crystal, space group, case, functional, result
CaF₂, "Fm3̄m, cubic", "O substitutional on F, 1 in every 16 substituted", SevenNet-l3i5 (machine-learned potential), substitution energy 4.35 eV
Si₂C, "Fd3̄m, cubic", "(001) slab, 8.1 Å thick film", PBEsol, average distance from each atom to its closest neighbor 2.000 Å; extent of the slab's atomic coordinates along the surface normal 6.018 Å; shortest interatomic contact 1.973 Å